Simulation summary

compound, space group, system, theory, remark, result
ordered In₀.₅Ga₀.₅Te, -, "Pb incorporated on the In sublattice in a sheet, 1 in 9", hybrid DFT (HSE06), -, calculated widest band gap in the vicinity of the Fermi level 0.936 eV; calculated highest occupied to lowest unoccupied eigenvalue gap 0.506 eV; net μ_spin per cell 1 μB; maximum local spin moment 0.188 μB
CoVO₄(100), Cmcm, 8.1 Å film, DFT (r2SCAN), doubtful, magnetization M 0.22 μB per atom
Bi₃O₄Br, P4/mmm, "Cd incorporated on the Bi sublattice (8-fold site), 1 in 12", hybrid DFT (HSE06), -, calculated widest band gap in the vicinity of the Fermi level 1.710 eV; calculated highest occupied to lowest unoccupied eigenvalue gap 0.000 eV
Fe3Pt, Pm-3n, "Co substituting for Fe, 1 in 24", DFT (PBEsol), -, mean density of states in a window of roughly ±0.4 eV centred on E_F 0.899 states/eV per atom; spin polarisation near the Fermi level -43.97 %; net μ_spin per cell 66.89 μB; maximum local spin moment 2.775 μB
WRuNi₂, P4/mmm, "neutral W vacancy, 32-atom cell, from the pure elements", DFT (r2SCAN), -, energy of formation 1.38 eV
ordered Mg₀.₅Zn₀.₅HfPt₂, R3̄m, -, HISS, -, mean density of states in a window of roughly ±0.2 eV centred on E_F 0.379 states/eV per atom
1T-hafnium disulfide, P3̄m1, "atomically thin sheet, 3 layers", DFT (LDA), -, electron affinity χ 5.46 eV
ZrNiCuSi₂, I4̄m2, -, SevenNet-l3i5 (machine-learned potential), -, average volume per atom 14.2 A^3/atom
In₂Ga₄TeS₃Se₂, Cm, -, rev-vdW-DF2, -, average volume per atom 25.9 A^3/atom
Sr3ZnPtO6, R-3c, "Ga substituting for Zn, 1 in 4", BLYP, -, net μ_spin per cell 1 μB; maximum local spin moment 0.257 μB
Ba₂MgAg₂, P4/mbm, "Li incorporated on the Mg sublattice, 1 in 6", r2SCAN+SOC, -, mean density of states in a window of roughly ±0.4 eV centred on E_F 0.675 states/eV per atom
Au3In5Sb, Imm2, "(010) surface, 20.9 Å film", DFT (r2SCAN), -, work function Φ 4.22 eV
NaHgBiF6, P3, "neutral F vacancy (next to 2 Bi, 8 F, 1 Hg and 1 Na), 27-atom cell", DFT (LDA), -, net μ_spin per cell 1 μB; maximum local spin moment 0.657 μB
In2GaTe3, C2/m, "(100) surface, 12.8 Å film", DFT (r2SCAN), -, surface energy per unit area 0.21 J m⁻²
ordered Cd₀.₈Zn₀.₂Se₀.₈S₀.₂, P1, -, PBEsol+D3(BJ), -, reciprocal of the direction-averaged inverse hole effective mass 0.210 m0
Ca5Pd4Ag, P4/mmm, "(110) surface, 5.0 Å film", DFT (r2SCAN), -, mean nearest-neighbor separation 2.834 Å; height difference between the highest and lowest nuclei in the film 2.893 Å; shortest nearest-neighbor distance 2.801 Å